r2SCAN gives PbSnCd2Ge2P2As2 (P1, no. 1) (+1.6% biaxial strain in the (100) plane) a V/N of 25 Å3/atom. rev-vdW-DF2 gives AlAuZnCa (Cmc2_1, no. 36) (remark: doubtful: it includes the strain energy of another functional's geometry) a ΔEf of -0.5 eV atom⁻¹.